We ran r²SCAN+rVV10 on Na2H4Te2O7 (space group P-1, #2) and found that its bulk modulus K is 25 GPa.
We ran r²SCAN on Zr2Ru5Si3(110) surface (space group Cmc2_1, #36) and found that its E_surf is 2.5 J m⁻².
We ran r²SCAN on ZrMnGe (space group Pnma, #62) and found that its volume per atom is 17 A^3/atom.
When orthorhombic HoAlO3(121) surface is calculated with r²SCAN+U (remark: 4f levels left out), the ionisation energy is 6.7 eV.
We ran HSE on chalcopyrite CuBSe2 and found that its theoretical minimum direct band gap is 2.39 eV and its theoretical E_g (with SOC) is 2.35 eV.
We ran HSE06+D3 on Na2PtS2 (space group Cmc21) and found that its theoretical band gap E_g is 2.3 eV.
We ran derived from the RPA on a second structure type (on r²SCAN's orbitals) on BaPo (space group Fm-3m, #225) and found that its abs(ΔE_RPA) relative to the zincblende (ZB) phase is 384 meV/atom.
When MgB4 (space group Pnma, #62) (wavelength: 638) is calculated with HSE06 with independent particles, the ion-clamped IPA dielectric constant computed on HSE06 bands is 9.54.
When Be2TeSe (space group I-42d) is calculated with a learned potential, quasi-harmonic to first order, on a structure that the potential relaxed and DFT didn't, the thermal expansion coefficient along the c axis at room temperature from a machine-learned potential is 7.4 ppm/°C.
When Y5ZrN6 (space group C2/m, #12) is calculated with r²SCAN, the calculated density is 6.09 g/cm3, the decomposition energy (negative if stable) is -10 meV/atom, the energy of cohesion is 6.56 eV/atom and the density of states at the Fermi level is 0.13 per eV per atom.
We ran HSE on SrHfP2 (space group R-3m, #166) and found that its theoretical band gap E_g is 0.0 eV.
When wurtz-stannite Li2CdSiS4 is calculated with r²SCAN, the magnetization M is 0.0 μB per atom.
When CaIn (space group Pm-3m, #221) is calculated with r²SCAN, the bulk modulus K is 38 GPa.
When Rb2PtTe2 (space group Immm, #71) is calculated with r²SCAN+rVV10, harmonic, the lowest Γ-point optical phonon frequency (r2SCAN, negative if imaginary) is 42 cm⁻¹, the r2SCAN maximum zone-center phonon frequency without the nonanalytic correction is 181 cm⁻¹, the softest cell-doubling zone-boundary phonon in r2SCAN (imaginary frequencies given as negative) is 9 cm⁻¹, the frequency of the leading phonon instability in r²SCAN (negative, 0 if no mode is unstable) is 0 cm⁻¹, the highest r2SCAN phonon frequency is 185 cm⁻¹ and the mean phonon wavenumber at the r²SCAN level is 94 cm⁻¹.
We ran r²SCAN on the (201) surface of LaCuNb2O7 (space group P4/mmm) (remark: may be polar) and found that its E_surf is 0.9 J m⁻².
When YCoW2O8 (space group P-1) is calculated with r²SCAN+U, the volume per atom is 12 A^3/atom.